Q: What does r²SCAN+rVV10//rev-vdW-DF2 give for CHCHCHCHC* dissociation into CHCHCHC* + CH* on the silicon-terminated (210) surface of TiSi (b < c < a setting) (remark: the same calculation in rev-vdW-DF2 missed its lab check; the barrier may be too low, as DFT didn't follow the whole path)?
A: The intrinsic activation energy of the surface step, from the adsorbed reactant is 1.23 eV.

Q: What does optB88-vdW//rev-vdW-DF2 give for the dissociation of adsorbed 1,3-cyclohexadiene into adsorbed cyclo[CCHCH₂CH₂CHCH] and adsorbed H on Co(0001) (chd: 1,3-cyclohexadiene) (remark: the same calculation in rev-vdW-DF2 missed its lab check)?
A: The intrinsic activation energy of the surface step, from the adsorbed reactant is 0.69 eV and the Ea,app (from the gas-phase reactant) is -0.92 eV.

Q: What does rev-vdW-DF2 give for the elementary step *MoH → *Mo + *H on the Si-terminated (110) surface of Mo₃Si (remark: this method missed its lab check)?
A: The intrinsic activation energy of the surface step, from the adsorbed reactant is 0.47 eV.

Q: What does r²SCAN+rVV10//rev-vdW-DF2 give for the reaction Ta(CH3)2Cl* → Ta(CH3)Cl* + CH3* on Si-terminated TaSi2(10-12) (remark: the same calculation in rev-vdW-DF2 missed its lab check; the surface itself rearranges)?
A: The intrinsic activation energy of the surface step, from the adsorbed reactant is 0.79 eV.

Task: estimate the optB88-vdW//rev-vdW-DF2 result for the reaction Al(CH3)3Cl* → Al(CH3)2Cl* + CH3* on Al/Sc-terminated Al3Sc(111) (remark: the same calculation in rev-vdW-DF2 missed its lab check; an adsorbate has partly split).
Answer: intrinsic activation energy of the surface step, from the adsorbed reactant 0.51 eV

Task: estimate the RPBE//rev-vdW-DF2 result for H₂O₂(ad) → 2 OH(ad) on Rh(111) (CH₃C precoverage: 6.0 nm⁻²) (A = 1.01 nm²).
Answer: intrinsic activation energy of the surface step, from the adsorbed reactant 0.20 eV and reverse Ea relative to isolated adsorbed products 2.34 eV

Task: estimate the rev-vdW-DF2 result for the reaction Ru(C6H6)(chd)* → Ru(cyclo[CCHCHCHCHCH])(chd)* + H* on Ru(0001) precovered with 10.1 H per nm² (1.59 nm² cell, chd: 1,3-cyclohexadiene) (remark: this method missed its lab check on clean surfaces' barriers; the search may have missed a lower arrangement of the layer).
Answer: intrinsic activation energy of the surface step, from the adsorbed reactant 0.72 eV and difference in gas-referenced transition-state energy between the covered and clean surfaces (covered − clean) 0.34 eV

Q: What does optB88-vdW//rev-vdW-DF2 give for the reaction MoOBr2* → MoOBr* + Br* on Mo(110) (remark: the same calculation in rev-vdW-DF2 missed its lab check)?
A: The intrinsic activation energy of the surface step, from the adsorbed reactant is 0.10 eV.

Task: estimate the r²SCAN+rVV10//rev-vdW-DF2 result for CH₂C(O)CHCCH* → CH₂C(O)CHCC* + H* on the Sc/Si-terminated ScSi(010) surface (lattice constants c < a < b) (remark: the same calculation in rev-vdW-DF2 missed its lab check).
Answer: intrinsic activation energy of the surface step, from the adsorbed reactant 1.13 eV

Q: What does optB88-vdW//rev-vdW-DF2 give for the reaction CH3CH(CH3)NCHCHNH* → CH3CH(CH3)NCHCHN* + H* on Ni/Si-terminated NiSi(111) (remark: the same calculation in rev-vdW-DF2 missed its lab check; the surface itself rearranges)?
A: The intrinsic activation energy of the surface step, from the adsorbed reactant is 1.24 eV.

Task: estimate the optB88-vdW//rev-vdW-DF2 result for loss of one F atom from adsorbed SiF₄ to the surface, forming SiF₃* and F*, on Si-terminated MoSi₂(112) in the tetragonal phase (remark: the same calculation in rev-vdW-DF2 missed its lab check; DFT didn't follow the whole path).
Answer: intrinsic activation energy of the surface step, from the adsorbed reactant 0.80 eV and Ea,app (from the gas-phase reactant) 0.51 eV

Task: estimate the optB88-vdW//rev-vdW-DF2 result for the elementary step Al(C₂H₅)₃I* + * → Al(C₂H₅)₃* + I* on Al₃Ta(110) with Al termination (remark: the same calculation in rev-vdW-DF2 missed its lab check; only an estimate, as no saddle converged).
Answer: intrinsic activation energy of the surface step, from the adsorbed reactant 0.29 eV

Task: estimate the optB88-vdW//rev-vdW-DF2 result for the reaction CH3CH2CH2C* → CH3CH2CHC* + H* on Pt(111) (remark: the same calculation in rev-vdW-DF2 missed its lab check).
Answer: intrinsic activation energy of the surface step, from the adsorbed reactant 1.02 eV

Q: What does optB88-vdW//rev-vdW-DF2 give for the dissociation of Ta(NH₃)Br₂* into Ta(NH₂)Br₂* and H* on N-terminated ε-TaN(10-11) (remark: the same calculation in rev-vdW-DF2 missed its lab check)?
A: The intrinsic activation energy of the surface step, from the adsorbed reactant is 0.91 eV.

Q: What does r²SCAN+rVV10//rev-vdW-DF2 give for the decomposition of surface-bound HN(CH₃)₂ to surface-bound CH₃NHCH₂ and hydrogen adatom on Ni(111) (remark: the same calculation in rev-vdW-DF2 missed its lab check)?
A: The intrinsic activation energy of the surface step, from the adsorbed reactant is 0.87 eV and the Ea,app (from the gas-phase reactant) is -0.45 eV.

Q: What does optB88-vdW//rev-vdW-DF2 give for the reaction IrF* → Ir* + F* on Ir(111) (remark: the same calculation in rev-vdW-DF2 missed its lab check; the top lies below the separated reactants or products)?
A: The intrinsic activation energy of the surface step, from the adsorbed reactant is 1.29 eV.

Q: What does RPBE//rev-vdW-DF2 give for the surface reaction CCHN_ads → CHC_ads + N_ads on NiAl(110), Al/Ni termination?
A: The intrinsic activation energy of the surface step, from the adsorbed reactant is 1.33 eV.

Task: estimate the RPBE//rev-vdW-DF2 result for the reaction CH2CCH2* → CH2CCH* + H* on Mo/N-terminated β-Mo2N(001).
Answer: intrinsic activation energy of the surface step, from the adsorbed reactant 0.51 eV and Ea,app (from the gas-phase reactant) -1.28 eV

Task: estimate the r²SCAN+rVV10//rev-vdW-DF2 result for breakup of surface-bound P2 into 2 adsorbed P on CoSi₂(111) terminated by Si (remark: the same calculation in rev-vdW-DF2 missed its lab check; the saddle has no imaginary mode on a rigid slab).
Answer: intrinsic activation energy of the surface step, from the adsorbed reactant 0.52 eV

Task: estimate the RPBE//rev-vdW-DF2 result for the elementary step AlCl₂* + * → AlCl* + Cl* on Al₃Ti(110) with Al termination.
Answer: intrinsic activation energy of the surface step, from the adsorbed reactant 0.33 eV

Q: What does r²SCAN+rVV10//rev-vdW-DF2 give for the decomposition of surface-bound AlH₂I to surface-bound AlH₂ and iodine adatom on Cu(111) (remark: the same calculation in rev-vdW-DF2 missed its lab check)?
A: The intrinsic activation energy of the surface step, from the adsorbed reactant is 0.03 eV and the Ea,app (from the gas-phase reactant) is -2.44 eV.

Q: What does RPBE//rev-vdW-DF2 give for Ni(CH₂CCH₂)* → Ni* + CH₂CCH₂* on the Si-terminated (111) surface of NiSi₂ (remark: the saddle has no imaginary mode on a rigid slab)?
A: The intrinsic activation energy of the surface step, from the adsorbed reactant is 0.14 eV.

Task: estimate the rev-vdW-DF2 result for the dissociation of adsorbed CCCC into 2 adsorbed C2 on Si-terminated IrSi(011) (lattice parameters b < a < c) (remark: this method missed its lab check).
Answer: intrinsic activation energy of the surface step, from the adsorbed reactant 1.52 eV

Q: What does optB88-vdW//rev-vdW-DF2 give for the surface reaction CHOH_ads → COH_ads + H_ads on RhAl(110), Al/Rh termination (remark: the same calculation in rev-vdW-DF2 missed its lab check)?
A: The intrinsic activation energy of the surface step, from the adsorbed reactant is 0.78 eV.